First-principles data

Formula, Symmetry, Case, Theory, Electronic DOS in a window of about ±0.4 eV centered on the Fermi energy [states/eV per atom]
BaCa2Au2, #139, "Cd_{Au}, 1 in 10", HSE03, 0.667